Q: What does DFT (r2SCAN) give for BaMgGeS4 (I-4)?
A: The energy of formation is -1.4 eV/atom.

Task: estimate the vdW-DF3-opt2 result for Mg2PtTe2I4 (P-3m1).
Answer: energy of formation -0.8 eV/atom

Task: estimate the DFT-PBEsol result for SrLa4Ti4O15 (P321, #150).
Answer: energy of formation -3.4 eV/atom

Q: What does DFT (r2SCAN) give for MgSc2O4 (Pnma, #62)?
A: The energy of formation is -3.4 eV/atom.

Task: estimate the r2SCAN+rVV10 result for NHF6 (I-4m2, #119).
Answer: energy of formation -0.7 eV/atom

As measured, CsN3 (tetragonal, I4/mcm) has a formation enthalpy of -20 kJ/mol, or -0.0518 eV/atom.
Q: What does r2SCAN+rVV10 give for CsN3 (C2/m, #12)?
A: The energy of formation is -0.2 eV/atom.

Q: What does DFT (r2SCAN) give for BaRhSi (Pnma, #62)?
A: The energy of formation is -0.7 eV/atom.

Q: What does DFT (r2SCAN) give for Li2PdN (P6/mmm, #191)?
A: The energy of formation is -0.2 eV/atom.

Q: What does DFT-PBEsol give for IrBeSi (F-43m, #216)?
A: The energy of formation is -0.4 eV/atom.

Q: What does r2SCAN+rVV10 give for Sn(SO4)Br2 (P-1, #2)?
A: The energy of formation is -1.3 eV/atom.

Q: What does DFT (r2SCAN) give for ordered Ba0.25Sr0.75 (Fm-3m, #225)?
A: The energy of formation is 0.0 eV/atom.

Task: estimate the r2SCAN+rVV10 result for PdGa2Br8 (C2/m, #12).
Answer: energy of formation -0.8 eV/atom